First-principles data

Within PBEsol, SrAl2 [#191] is found to have a DOS near EF (about ±0.2 eV) of 0.525 states/eV per atom and a Fermi-surface average of vF of 6.358 10⁵ m/s.
UBC [#63] was studied in r²SCAN+SOC, where its DOS near EF (about ±0.2 eV) equals 1.405 states/eV per atom.
A neutral cobalt monovacancy in Mn3Co [#139] (32-atom cell) was studied in BEEF-vdW (remark: doubtful), where its DOS near EF (about ±0.4 eV) equals 1.124 states/eV per atom, its spin polarisation in the vicinity of the Fermi level equals 8.73 %, its net spin magnetic moment per cell equals 7.627 Bohr magnetons and its maximum site-projected spin moment equals 2.053 Bohr magnetons.
D0a TiCu3 was studied in PBEsol, where its DOS near EF (about ±0.2 eV) equals 0.651 states/eV per atom.
Within HSE06, neutral antisite magnesium on the silver sublattice (8-fold site) in Mg4Au2Ag3 [#164] (36-atom cell, from the pure elements) (remark: doubtful: it includes the strain energy of another functional's geometry) is found to have an E_form of 0.27 eV.
Within r²SCAN+rVV10, a substitutional selenium impurity at the bromine site (next to 2 Ge and 1 Mn) in Mn2GeBr6 [#12] (1 in 24) is found to have a net spin magnetic moment per cell of 39 Bohr magnetons and a maximum site-projected spin moment of 4.602 Bohr magnetons.
Within r2SCAN, Cd substituting for Zn in LaHg2Zn [Fm-3m] (1 in 8) (remark: doubtful) is found to have a substitutional energy of -0.44 eV.
Within optB88-vdW, a substitutional selenium impurity at the boron site in YNi3AuB [#162] (1 in 6) is found to have a DOS near EF (about ±0.4 eV) of 0.508 states/eV per atom.
MgVI4 [#10] was studied in MACE-MPA-0+D3(BJ) (machine-learned potential), where its arithmetic mean of the Voigt and Reuss shear moduli equals 12.90 GPa, its Young's modulus (Voigt–Reuss–Hill average) equals 32.64 GPa and its νH equals 0.265.
Within PBEsol+DMFT, Co substituting for Ni (next to 9 Ni and 3 Pd) in PtPdNi2 [R-3m] (25% Co) is found to have a largest long-lived d-shell local moment in the paramagnetic state of 1.628 Bohr magnetons and an instantaneous d-shell moment (maximum over sites) of 1.928 Bohr magnetons.
A substitutional lithium impurity at the titanium site in Cu3Au-type TiPt3 (1 in 8) was studied in HSE06 (remark: doubtful), where its DOS near EF (about ±0.4 eV) equals 0.293 states/eV per atom.
Within PBEsol, Ca2Pd6Si(0001) [#166] (5.0 Å film) is found to have a calculated energy gap of 0.00 eV.
Within r2SCAN, a neutral sulfur monovacancy (next to 4 Sc) in YSc4CuS8 [#160] (28-atom cell) is found to have a mean outward relaxation of the nearest neighbours around the defect of -0.049 Å and a greatest distance moved by any host atom of 0.195 Å.
Within vdW-DF-cx, a neutral indium monovacancy (6-fold site) in CdInGaO4 [#8] (28-atom cell) is found to have a net spin magnetic moment per cell of 3 Bohr magnetons and a maximum site-projected spin moment of 0.526 Bohr magnetons.
Within r2SCAN, Ni2Cu3In5 [Cm] is found to have a DOS near EF (about ±0.4 eV) of 0.322 states/eV per atom.
Within HSE06, the (101) surface of BaMg2Bi2 [I4/mmm] (8.8 Å film) is found to have an average distance from each atom to its closest neighbor of 3.029 Å, a film thickness t from the outermost nuclear positions of 7.677 Å and a minimum atomic pair distance r_min of 2.826 Å.
Within LDA, a substitutional chlorine impurity at the sulfur site (next to 3 Sn) in HfSn3S2Se6 [#6] (1 in 8) (remark: doubtful: it includes the strain energy of another functional's geometry) is found to have a substitutional energy of -1.19 eV.
Pt4In(001) [#74] (13.9 Å film) was studied in r²SCAN+D3(BJ)-ATM+SOC, where its WF equals 4.69 eV.
Within HSE06, the (010) surface of Mn [Cmcm] (13.7 Å film) is found to have a WF of 4.58 eV. Measurements on Mn (I-43m) find a work function of 4.14 eV (contact potential).
Within PBEsol, TaPd6Cu5 [Cmmm] is found to have a volume of 13.5 Å³/atom.
A sheet of Sc2Se3 [#166] (3 layers) was studied in sX-LDA, where its ionization potential equals 7.05 eV.
Within r2SCAN, a neutral oxygen monovacancy (site 2 of 3) in barite (BaSO4) (48-atom cell) is found to have a mean outward relaxation of the nearest neighbours around the defect of -0.164 Å and a greatest distance moved by any host atom of 0.180 Å.
I substituting for Se in P2Se [P21/m] (1 in 8) was studied in BEEF-vdW, where its substitutional energy equals 0.68 eV.
A substitutional magnesium impurity at the zinc site in Cu2ZnAl2 [#13] (1 in 6) was studied in SOGGA, where its DOS near EF (about ±0.4 eV) equals 0.240 states/eV per atom.